Computed values

| Formula | Space group | Case | expt. | Functional | Remark | Result |
|---|---|---|---|---|---|---|
| CGeV2 | R3m, No. 160 | - | - | GGA-PBEsol | - | electronic DOS in a window of about ±0.2 eV centered on the Fermi energy 0.660 states/eV per atom; average Fermi velocity 3.162 10⁵ m/s; polycrystalline shear modulus in the Voigt-Reuss-Hill approximation 116.6 GPa; E_Hill 293.6 GPa; c11 331.5 GPa; c12 124.0 GPa |
| Al3V4 | I4/mmm, No. 139 | - | - | rSCAN | - | electronic DOS in a window of about ±0.2 eV centered on the Fermi energy 0.534 states/eV per atom |
| MnTe2 | P6_3/mmc, No. 194 | - | MnTe2 (cubic, Pa-3): ordered moment = 5 μB (for Mn, 4.2 K) | r2SCAN+rVV10 | not the ground state | electronic DOS in a window of about ±0.2 eV centered on the Fermi energy 0.408 states/eV per atom; spin polarization around the Fermi energy 35.84 %; largest local magnetic moment (spin contribution) 3.819 μ_B |
| B2GaLa2N2Ni | P-4m2, No. 115 | - | - | GGA-PBEsol | - | electronic DOS in a window of about ±0.2 eV centered on the Fermi energy 0.332 states/eV per atom; polycrystalline shear modulus in the Voigt-Reuss-Hill approximation 82.30 GPa; E_Hill 209.5 GPa; c11 239.1 GPa; c12 128.5 GPa; c13 89.48 GPa |
| Co2Cu2NiPt | P4/mmm, No. 123 | ε_biax = +1% in the (001) plane | - | OFR2 | - | electronic DOS in a window of about ±0.2 eV centered on the Fermi energy 0.897 states/eV per atom; spin polarization around the Fermi energy -61.16 %; largest local magnetic moment (spin contribution) 1.803 μ_B; elastic strain energy 1.544 meV per atom; average in-plane normal stress (+ tensile, − compressive) 2.160 GPa |
| CoFe2 | I4/mmm, No. 139 | 8 GPa | - | LDA | - | electronic DOS in a window of about ±0.2 eV centered on the Fermi energy 0.707 states/eV per atom; average Fermi velocity 3.847 10⁵ m/s; spin polarization around the Fermi energy -36.02 %; largest local magnetic moment (spin contribution) 2.539 μ_B |
| ZrAgZn2 | F-43m | - | - | GGA-PBEsol | - | electronic DOS in a window of about ±0.2 eV centered on the Fermi energy 0.369 states/eV per atom; average Fermi velocity 6.288 10⁵ m/s; polycrystalline shear modulus in the Voigt-Reuss-Hill approximation 29.32 GPa; E_Hill 81.29 GPa; c11 137.0 GPa; c12 110.1 GPa |
| Ti2BN | Cmcm | - | - | GGA-PBEsol | - | electronic DOS in a window of about ±0.2 eV centered on the Fermi energy 0.360 states/eV per atom |
| Hf5Pd | P4/mmm, No. 123 | - | - | GGA-PBEsol | - | electronic DOS in a window of about ±0.2 eV centered on the Fermi energy 1.039 states/eV per atom; polycrystalline shear modulus in the Voigt-Reuss-Hill approximation 48.29 GPa; E_Hill 128.1 GPa; c11 201.2 GPa; c12 62.64 GPa; c13 110.2 GPa |
| Ta2TiSiC4 | P3m1 | - | - | r²SCAN | - | electronic DOS in a window of about ±0.2 eV centered on the Fermi energy 0.415 states/eV per atom |
| Ca2MnO2Cl2 | I4/mmm | - | - | LDA | - | electronic DOS in a window of about ±0.2 eV centered on the Fermi energy 0.334 states/eV per atom; spin polarization around the Fermi energy -69.17 %; largest local magnetic moment (spin contribution) 3.798 μ_B |
| Cd3Pd2 | P-3m1, No. 164 | - | - | LDA | - | electronic DOS in a window of about ±0.2 eV centered on the Fermi energy 0.371 states/eV per atom |
| Y2La2O | P4/mmm | - | - | HSE06 | - | electronic DOS in a window of about ±0.2 eV centered on the Fermi energy 1.030 states/eV per atom |
| GeIr4Si | P4/mmm, No. 123 | using the Ni4GeSi cell parameters | - | r2SCAN+rVV10 | - | electronic DOS in a window of about ±0.2 eV centered on the Fermi energy 0.564 states/eV per atom |
| CsCl-type RuSi | Pm-3m | - | - | SCAN | - | electronic DOS in a window of about ±0.2 eV centered on the Fermi energy 0.095 states/eV per atom |
| MgHfPd2 | Fm-3m | +3% biaxial strain in the (111) plane, other dimensions held | - | LDA | - | electronic DOS in a window of about ±0.2 eV centered on the Fermi energy 0.614 states/eV per atom; average Fermi velocity 5.861 10⁵ m/s |
| Ge2LaRh2 | I4/mmm, No. 139 | - | - | HISS | - | electronic DOS in a window of about ±0.2 eV centered on the Fermi energy 0.287 states/eV per atom |
| Hf2Zr2CN3 | P4/mmm | on the lattice of Hf2Nb2CN3 | - | HSE06 | - | electronic DOS in a window of about ±0.2 eV centered on the Fermi energy 0.212 states/eV per atom |
| Ir2MoTi3 | Cmmm, No. 65 | - | - | r2SCAN+SOC | - | electronic DOS in a window of about ±0.2 eV centered on the Fermi energy 0.374 states/eV per atom |
| Ir3Sc | Pm-3m, No. 221 | using the TiIr3 cell parameters | - | r²SCAN | - | electronic DOS in a window of about ±0.2 eV centered on the Fermi energy 0.917 states/eV per atom; average Fermi velocity 4.363 10⁵ m/s |
| β-Cr2N | - | - | - | GGA-PBEsol | - | electronic DOS in a window of about ±0.2 eV centered on the Fermi energy 1.009 states/eV per atom |
| S2Se2SnV | P-3m1, No. 164 | - | - | rVV10 | - | electronic DOS in a window of about ±0.2 eV centered on the Fermi energy 0.318 states/eV per atom; spin polarization around the Fermi energy 81.47 %; polycrystalline shear modulus in the Voigt-Reuss-Hill approximation 20.26 GPa; E_Hill 51.80 GPa; c11 108.2 GPa; c12 37.73 GPa |
| Al3Ca3Ga2Zn | P-62m, No. 189 | using the Ca3ZnAl3Sn2 cell parameters | - | optB88-vdW | - | electronic DOS in a window of about ±0.2 eV centered on the Fermi energy 0.499 states/eV per atom |
| CoNiPt2 | P2/m, No. 10 | ε_biax = +1.2% in the (001) plane | - | HSE12 | - | electronic DOS in a window of about ±0.2 eV centered on the Fermi energy 0.302 states/eV per atom; spin polarization around the Fermi energy -13.14 %; largest local magnetic moment (spin contribution) 2.313 μ_B; elastic strain energy 5.306 meV per atom; average in-plane normal stress (+ tensile, − compressive) 4.916 GPa |